First-principles data

## Ca4Bi2O (space group I4/mmm, No. 139), +3% shear, axes [100] and [001]
r2SCAN results
remark: without LO-TO splitting
top zone-centre optical mode: 316 1/cm

## layered perovskite Sr2TiO4, +3% shear, axes [100] and [001]
HSE06 results
computed Eg^dir: 3.648 eV

## Sr2CdPSb (space group Cmc21)
TASK results
effective mass of electrons: 0.25 m0

## Cd2BeZnS3Se (space group Pm, No. 6)
LDA results
effective mass of electrons: 0.15 m0

## NaLi2Ac3Sb3H3 (space group R3, No. 146)
PBEsol results
remark: doubtful
static dielectric constant κ: 29.6

## LaCu2Ga3 (space group P6/mmm, No. 191)
LDA results
remark: without LO-TO splitting
top zone-centre optical mode: 252 1/cm

## Mg2V2O7 (space group P-1), +1.6% uniaxial strain along [100], other dimensions held
HSE06 results
computed band gap: 4.31 eV

## AgGaSeTe (space group I212121, No. 24)
PBEsol results
mean atomic volume: 27.0 A^3/atom

## Rb2PdF5 (space group P4/mmm), -1.2% biaxial strain in the (100) plane
HSE06 results
computed band gap: 0.00 eV

## ScAl4P5 (space group I-4)
SevenNet-l3i5 (machine-learned potential) results
remark: without LO-TO splitting
top zone-centre optical mode: 398 1/cm

## AlB4Sb5 (space group R3m, No. 160)
PET-OMat-S (machine-learned potential) results
remark: without LO-TO splitting
top zone-centre optical mode: 588 1/cm

## Pt2Cu3 (space group R-3m, No. 166)
HSE06 results
remark: without LO-TO splitting
top zone-centre optical mode: 231 1/cm

## NaSnBr3 (space group Cmc21, No. 36)
r2SCAN+rVV10 results
mean atomic volume: 31.6 A^3/atom

## Si3C (space group Imm2, No. 44)
LDA results
D(E) averaged from about 0.2 eV below to about 0.2 eV above EF: 0.124 states/eV per atom

## CsKRbIrH6 (space group F-43m, No. 216)
RPA@r2SCAN results
ΔEf: -0.37 eV atom⁻¹

## CsScCdF6 (space group P312, No. 149)
r2SCAN results
lowest optical-branch frequency at the BZ center (negative for an imaginary mode): 58.86 1/cm
relative permittivity εr (electronic contribution, averaged over directions): 2.034
directionally averaged long-wavelength refractive index: 1.426
birefringence n∥ − n⊥ relative to the optic axis: -0.047